Computed values

HSE06 predicts that Se on O's site in amorphous La2O3 (mean over sites) (remark: this method failed its lab check; a learned potential made the glass) has a (+2/+1) charge transition level above the VBM of 2.32 eV, a (+2/+1) charge transition level below the CBM of 2.38 eV, a (+1/0) charge transition level above the VBM of 1.22 eV, a (+1/0) charge transition level below the CBM of 3.48 eV, a (+2/0) charge transition level above the VBM of 1.77 eV and a (+2/0) charge transition level below the CBM of 2.93 eV.